Calculated properties

| Formula | Space group | Functional | Result |
|---|---|---|---|
| GaAu2 | #36 | r2SCAN | mean Bader charge (Au) -0.36 e; mean Bader charge (Ga) 0.73 e |
| Na2CrAsO7C | #11 | r²SCAN+U | mean Bader charge (Na) 0.90 e; mean Bader charge (Cr) 1.91 e; mean Bader charge (C) 2.37 e; mean Bader charge (As) 2.85 e; mean Bader charge (O) -1.28 e |
| ZnCdMg2S4 | #121 | r2SCAN | mean Bader charge (Mg) 1.68 e; mean Bader charge (Cd) 0.93 e; mean Bader charge (Zn) 0.97 e; mean Bader charge (S) -1.31 e |
| Y6BS5 | #12 | r2SCAN | mean Bader charge (Y) 1.76 e; mean Bader charge (B) -2.50 e; mean Bader charge (S) -1.61 e |
| CrBaTe3 | #57 | r²SCAN+rVV10 | mean Bader charge (Ba) 1.36 e; mean Bader charge (Cr) 0.98 e; mean Bader charge (Te) -0.78 e |
| ZnPt5Ge | #123 | r2SCAN | mean Bader charge (Pt) -0.33 e; mean Bader charge (Zn) 0.84 e; mean Bader charge (Ge) 0.80 e |
| Nb5Ta3 | #123 | r2SCAN | mean Bader charge (Ta) -0.11 e; mean Bader charge (Nb) 0.07 e |
| SrPdSi | P21/c | r2SCAN | mean Bader charge (Sr) 1.39 e; mean Bader charge (Pd) -1.18 e; mean Bader charge (Si) -0.21 e |
| Na2Cr2PaS6 | C2/m | r2SCAN | mean Bader charge (Na) 0.86 e; mean Bader charge (Cr) 1.36 e; mean Bader charge (Pa) 2.30 e; mean Bader charge (S) -1.12 e |
| IrAlCoO6 | #163 | r²SCAN+U | mean Bader charge (Co) 1.60 e; mean Bader charge (Al) 2.59 e; mean Bader charge (Ir) 2.31 e; mean Bader charge (O) -1.08 e |
| GaV3N | #63 | r2SCAN | mean Bader charge (V) 0.97 e; mean Bader charge (Ga) -1.13 e; mean Bader charge (N) -1.78 e |
| Ir4FeLa2P3 | #115 | r2SCAN | mean Bader charge (La) 1.59 e; mean Bader charge (Fe) 0.54 e; mean Bader charge (Ir) -0.72 e; mean Bader charge (P) -0.29 e |
| IrCo2Nb | #123 | r2SCAN | mean Bader charge (Nb) 1.39 e; mean Bader charge (Co) -0.12 e; mean Bader charge (Ir) -1.14 e |
| Ag2Mg3Ba | #12 | r2SCAN | mean Bader charge (Ba) 1.22 e; mean Bader charge (Mg) 1.15 e; mean Bader charge (Ag) -2.34 e |
| PuNaF4 | #123 | r²SCAN+U | mean Bader charge (Na) 0.92 e; mean Bader charge (Pu) 2.33 e; mean Bader charge (F) -0.81 e |
| InGdBr6 | #5 | r²SCAN+rVV10 | mean Bader charge (Gd) 2.01 e; mean Bader charge (In) 1.53 e; mean Bader charge (Br) -0.59 e |